ZnInGaO4 (space group R3m, #160), As substitutional on O, ordered model, (1 Ga + 3 Zn)-coordinated O site, neutral, 1 unpaired electron / HSE06 hybrid DFT / minimum principal value of the onsite force-constant tensor Φii of the arsenic atom 9.6 eV/Å² / As self-force constant in the principal direction of intermediate stiffness 13.7 eV/Å² / on-site force constant of As along the stiffest direction 13.8 eV/Å²
amorphous Ga-Zn oxide (Ga:Zn = 1:2), mean spectrum of 8 random O atoms, defect-free, quenched sample 2, 1 eV broadening, energy scale calibrated to ZnO's measured peak / r²SCAN with half a core hole (remark: such values missed their lab check; a learned potential made the glass) / E_onset (O K-edge, σ = 0.25 Mb) 532.31 eV / absorption-weighted mean photon energy ⟨E⟩ at the O K edge from 528 to 548 eV 538.95 eV / E_peak of the O K-edge absorption (single peak) 536.8 eV
gaseous InCl3(thf), name: trichloro(tetrahydrofuran)indium / binary-encounter-Bethe (BEB) theory on G0W0 levels//ωB97X-D3(BJ) (remark: not checked against measurements) / electron impact energy at maximum σ_ion 75 eV
BN (space group F-43m, #216), Zn substitutional on B, net spin 2 μB at charge +1 and 1 μB at charge 0 / r2SCAN meta-GGA (remark: one charge would lose its carrier to a band; depends on the cell's size; such energies were too low in their lab check) / vertical emission energy for radiative electron capture at charge state +1 4.79 eV / vertical photoionization energy for hole emission from charge state +1 0.21 eV
monoclinic HfO2 (space group P21/c), Ag on Hf's site, charge +2, spin 1/2, about C1 symmetry / PBEsol on HSE06 geometries / spin population summed over all Ag atoms 0.00 electrons / spin population summed over all Hf atoms -0.03 electrons / spin population summed over all O atoms 1.03 electrons
SiH2I2(ads) → SiH2I(ads) + I(ads) on C54 TiSi2(111) (Si termination, N(CH3)2 precoverage 3.7 nm⁻²), 1.36 nm² cell / RPBE//rev-vdW-DF2 (remark: the layer rearranges into a higher form than its reference, and a lower one may exist; the clean surface was searched harder than the layer; it binds differently on the clean surface) / ΔΔE_TS (covered − clean, each vs. gas phase) 1.21 eV
RuO2 (space group P42/mnm, #136), cleavage along the (110) plane, rutile-type structure, cut between atomic planes 0.70 Å apart, with O outermost on both sides / r²SCAN+rVV10 on r²SCAN geometries (remark: not checked against measurements; alternating moments, which are left out, would lower it) / rigid W_sep (both faces together, unrelaxed) 3.86 J/m^2 / peak cohesive stress in unrelaxed cleavage, approximated by the stress at r2SCAN's peak-stress opening 33.5 GPa
Ti60Si15C25 as a non-crystalline solid, melt-quenched / LDA on PBEsol geometries (remark: some light atoms bonded to each other; a learned potential made the glass) / density of states at the Fermi level 0.73 states/(eV atom)
non-crystalline In-Zn oxide of metal composition In:Zn = 2:1, Zn atom (bonded to 4 O; 3.99 Å from the defect) at an O vacancy holding one H (charge -1; as H on metal; the missing O was bonded to 4 In; nearest metals In at 2.0 Å, In at 2.2 Å, In at 2.3 Å, In at 2.6 Å and Zn at 3.5 Å) / HSE06 on r²SCAN geometries (remark: such values missed their lab check; a learned potential made the glass; it may ionize in a larger cell; metals trap two of the electrons, and in HSE06 such forms are almost never as stable as charge +1) / QCC C_Q for Zn-67 14.9 MHz
C (space group Fd-3m), Ag on C's site, net spin 2 μB at charge +1 and 3 μB at charge 0 / r2SCAN meta-GGA (remark: the spin is unsure; from an extrapolated curve; such barriers missed their lab check, and real ones can be far lower) / classical barrier for hole capture at charge state 0 (configuration-coordinate diagram) 1.49 eV
alpha-quartz SiO2 (space group P3221, #154), S-As pair (S_O–As_Si), in its lowest form at each charge / HSE06 hybrid DFT (remark: not checked against measurements) / change in defect formation energy at -1.5% volumetric strain under hydrostatic deformation, charge state -1, Fermi level at the VBM 99 meV / change in defect formation energy at +1.5% volumetric strain under hydrostatic deformation, charge state -1, Fermi level at the VBM -92 meV / strain-induced shift in formation energy under -2% in-plane biaxial strain on (001), q = -1, EF = E_VBM 288 meV / strain-induced shift in formation energy under +2% in-plane biaxial strain on (001), q = -1, EF = E_VBM -248 meV / change in defect formation energy at -1% strain under uniaxial stress along [100] for charge state -1, most favorable orientation, Fermi level at the VBM 25 meV / change in defect formation energy at +1% strain under uniaxial stress along [100] for charge state -1, most favorable orientation, Fermi level at the VBM -114 meV
cleavage of SiH3N(CH3)2* into SiH2N(CH3)2* + H* on a NiSi2(111) slab terminated by Si and pre-covered by 7.8 CO per nm², 1.15 nm² cell / RPBE//rev-vdW-DF2 (remark: the surface itself rearranges; an adsorbed state may be short-lived; the layer has a lower arrangement that the search missed; the layer is metastable; the reactant is unbound in this method, so this means little) / Ea from the adsorbed reactant 1.04 eV
ScAl7N8 (space group Cm), Pd on Al's site, an ordered alloy, on the 2a site with 4 N neighbours at a mean 1.91 Å / r2SCAN meta-GGA (remark: the spin is unsure) / unpaired electron count at charge +2 1 / unpaired electron count at charge -1 2 / unpaired electron count at charge -2 1 / unpaired electron count at charge -3 0.0 / m_loc(Pd), q = +2, PAW-sphere projection 0.32 Bohr magnetons / m_loc(Pd), q = -1, PAW-sphere projection 1.03 Bohr magnetons
Ruddlesden-Popper Sr5Ti4O13 with 1 Sn for Ti in 2 formula units, stress-free, space group C2, the ideal Ruddlesden-Popper cell's axes a ≤ b, single domain at 0 K and fixed strain / DFT-LDA (remark: the same calculation in r2SCAN+rVV10 missed its lab check; functionals disagree on whether it's polar; its symmetry isn't settled) / secant permittivity along a between ±1 MV/cm 111 / induced polarization along the a axis at E = 1 MV/cm 9.76 μC/cm2 / capacitive energy density at an a-axis electric field of 1 MV/cm 4.21 J/cm³
near-interface H interstitial in the o-HfO2(100)/a-Al2O3 stack, 3.5 Å into the amorphous Al2O3 from interface 1, bonded to 1 O at charge +1, bonded to 2 Al at charge -1 / TASK (remark: one site in one model; its depth differs with its charge; the same calculation in HSE06 missed its lab check) / (+1/-1) charge transition level above the VBM of orthorhombic HfO2 3.50 eV
reaction TaH(NH3)Cp2* → Ta(NH3)Cp2* + H* on N-terminated ε-TaN(10-11) / harmonic transition-state theory on r²SCAN+rVV10//rev-vdW-DF2 (remark: the same calculation in rev-vdW-DF2 missed its lab check on barriers; the barrier may be far too high, as the path may not begin at the reactant's lowest pose) / base-10 logarithm of the per-site reverse rate constant in s⁻¹ at 300 °C and unit coverages -0.5
alpha-quartz GeO2 (space group P3121, #152), W interstitial defect / r2SCAN meta-GGA (remark: the spin is unsure; a lower state may be missing) / unpaired electron count at charge +5 1 / unpaired electron count at charge +4 0.0 / unpaired electron count at charge +2 0.0
Pd(C2H8N2)(OH)(H2O)⁺ (aq), square planar, singlet, ligand bound by 2 amine N; ligand, in any protonation state: ethylenediamine / B3LYP-D4/C-PCM with 12 explicit outer waters / ⟨r(Pd–N_amine)⟩ 2.038 Å / mean palladium–oxygen distance for coordinated OH⁻ 2.041 Å / mean Pd–O(aqua) distance 2.102 Å / number of solute–outer water hydrogen bonds with the solute as donor 5 / number of HOH···solute hydrogen bonds from the outer waters 3
HfZrO4 (space group Pc, #7), vacancy-Ta pair (V_Hf–Ta_Hf), polar orthorhombic phase, Hf and Zr in alternate (001) planes, charge -3 / r2SCAN meta-GGA (remark: such values missed their lab check) / initial-state shift in O 1s core-electron binding energy (ΔCEBE) from its perfect-crystal value, for a single atom 1.3 Å from the defect center -0.56 eV / initial-state shift in O 1s core-electron binding energy (ΔCEBE) from its perfect-crystal value, for a single atom 1.4 Å from the defect center -0.69 eV / initial-state shift in O 1s core-electron binding energy (ΔCEBE) from its perfect-crystal value, for a single atom 2.5 Å from the defect center -0.90 eV / initial-state shift in O 1s core-electron binding energy (ΔCEBE) from its perfect-crystal value, for a single atom 2.7 Å from the defect center -0.20 eV / initial-state shift in O 1s core-electron binding energy (ΔCEBE) from its perfect-crystal value, for a single atom 2.9 Å from the defect center -0.20 eV / initial-state shift in O 1s core-electron binding energy (ΔCEBE) from its perfect-crystal value, for a single atom 3.0 Å from the defect center -0.11 eV
*Rh(CH2CHCH2)3 → *Rh(CH2CHCH2)2(CH2CHCH) + *H over Rh(100) / harmonic transition-state theory on rev-vdW-DF2 (remark: this method missed its lab check on barriers; a bond is so stretched that an adsorbate may be little more than its pieces; it probably has a faster way to split) / log10 kf(200 °C) in s⁻¹ 11.5 / log10 kf(300 °C) in s⁻¹ 11.8 / log10 kf(400 °C) in s⁻¹ 12.0 / base-10 logarithm of the per-site reverse rate constant in s⁻¹ at 300 °C and unit coverages 6.3
the aqueous conversion of [Hf(C4H4O4)(OH)2(H2O)2] (octahedral, singlet, ligand bound by 2 carboxyl O) to [Hf(C4H5O4)(OH)3(H2O)2] (octahedral, singlet, ligand bound by 1 carboxyl O, protonated at carboxyl O), balanced by liquid water; ligand, in any protonation state: succinate / ωB97M-V/SMD//B3LYP-D4 with 12 explicit outer waters and a learned potential's vibrations (remark: not checked against measurements; unsure by about 10 kJ/mol) / standard Gibbs free energy change at 25 °C 25.0 kJ/mol
amorphous In-Ga-Zn oxide (In:Ga:Zn = 1:4:1), O atom (neighbours Ga at 1.77 Å (which has 4 O), Zn at 1.89 Å (3 O), Zn at 1.97 Å (4 O); 2.94 Å from the defect) at an O vacancy (charge +2; the missing O was bonded to 3 Ga; nearest metals Ga at 2.3 Å, Ga at 2.3 Å, Ga at 2.9 Å, Zn at 3.0 Å and Ga at 3.0 Å), 1 eV broadening, energy scale calibrated to ZnO's measured peak / r²SCAN with half a core hole (remark: not checked against measurements; a learned potential made the glass; includes a lasting rearrangement of the glass) / peak absorption cross section at the oxygen K edge (1st peak out of 3) 1.09 Mb / oxygen K-edge photoabsorption cross section at peak 2 of 3 1.01 Mb / O K-edge NEXAFS cross section at the 3rd of 3 maxima 0.52 Mb
O vacancy near the interface of orthorhombic Hf0.5Zr0.5O2(100) on amorphous Al2O3, 1.3 Å into the amorphous Al2O3 from interface 1, total charge +1, reaction: H in the O vacancy → the vacancy + H on a nearby anion / HISS + transition-state theory with a kT/h prefactor (remark: one path at one site in one model; not checked against measurements) / order of magnitude, log10(k/s⁻¹), of the forward rate with zero-point vibrational energy correction at 125 °C -17.4 / order of magnitude, log10(k/s⁻¹), of the forward rate with zero-point vibrational energy correction at 400 °C -4.8
a C vacancy near the interface of SiO2 on 4H-SiC(1-100), 0.2 Å into the 4H-SiC from interface 2, at a site bonded to 1 O + 3 Si / HSE06 hybrid DFT (remark: one site in one model; the defect moves or rebonds away from this site) / net spin polarization N↑ − N↓ in charge state -1 1 Bohr magnetons / minimum O-Si distance across the vacancy (q = -1) 1.70 Å / largest local magnetic moment by Hirshfeld analysis, on Si, charge state -1 0.25 Bohr magnetons
single Os_ad on clean Al2O3(0001) (α phase) / r²SCAN+rVV10 / d(ad–O), shortest, most stable site 2.18 Å / elevation above the unadsorbed surface's outermost atom at the energetically lowest site 1.61 Å / Bader charge at the preferred adsorption site -0.04 e / adatom local spin magnetic moment, magnitude, by Hirshfeld analysis at the energetically most favourable site 3.71 Bohr magnetons
an O vacancy with added 2 F near the interface of HfO2/SiO2 on Si(001) (model 2), 0.0 Å into the Si from interface 1, the upper (001) face of Si against SiO2 / HSE06 hybrid DFT (remark: one site in one model; this method missed its lab check) / A_iso(29Si) of the atom with the highest spin population, q = +1 -179.0 MHz
the reaction Ni(iPr-amd)2* → Ni(iPr-amd)* + iPr-amd* on Ni/Si-terminated NiSi(111) precovered with 2.6 Si per nm², 1.54 nm² cell, iPr-amd: N,N'-diisopropylacetamidinate / r²SCAN+rVV10//rev-vdW-DF2 (remark: the same calculation in rev-vdW-DF2 missed its lab check on clean surfaces' barriers; the path may rise further; only an estimate, as no saddle converged) / TS energy vs. gas-phase reactant -2.02 eV
amorphous multicomponent oxide with In, Ga and Zn cations in a mole ratio of 3:1:2, In atom (bonded to 6 O; 2.81 Å from the defect) at interstitial H (charge -1; as H on metal; nearest metals Zn at 1.7 Å, In at 1.9 Å, In at 2.2 Å, In at 2.8 Å and In at 3.2 Å) / HSE06 on r²SCAN geometries (remark: such values missed their lab check, which had only other elements; a learned potential made the glass; usually not the lowest form at this charge) / C_Q(¹¹⁵In) -150 MHz
Sc-substituted BaZrO3 perovskite (2 Sc replacing Zr, 1 O vacancy, 8-f.u. cell), lowest arrangement found, stress-free, space group Amm2, pseudocubic axes a ≤ b ≤ c / DFT-LDA (remark: the same calculation in PBEsol on the r2SCAN+rVV10 structure missed its lab check) / a-axis high-frequency permittivity ε∞ 4.85 / bb component of the electronic dielectric tensor 4.85 / high-frequency relative permittivity parallel to the c axis 4.80
Mo (space group Im-3m, #229), interstitial B paired with interstitial C, 108-site supercell, 1.64 Å apart, sharing 3 host neighbours, B beside 6 Mo, C beside 6 Mo / r2SCAN meta-GGA (remark: not checked against measurements; the interaction reaches far, so further shells and periodic images may matter) / binding energy (positive for attraction) -0.124 eV
non-crystalline In-Zn oxide of metal composition In:Zn = 1:2, O atom (bonded to 2 In and 1 Zn; 3.77 Å from the defect) at an O vacancy with two H 4.3 Å away (charge 0; as two H on metals; the missing O was bonded to 4 In; the metals nearest to the vacant site are In at 2.2 Å, In at 2.7 Å, In at 2.7 Å, In at 2.9 Å and Zn at 3.0 Å) / HSE06 on r²SCAN geometries (remark: such values missed their lab check; a learned potential made the glass; includes a lasting rearrangement of the glass) / ¹⁷O QCC (C_Q) 4.25 MHz
acid hydrolysis of the Si–Si bond in the silicon cluster model SiH2(OH)-SiH3 by H3O⁺ in aqueous solution, 3 further explicit waters, etchant at 1 mol/L, direct path with no adduct / B3LYP-D4/C-PCM (remark: this method missed its lab check; probably too high, as the hydronium must stay beside the bond) / Gibbs free energy increase at 25 °C between the two points that define the ωB97M-V barrier 161.7 kJ/mol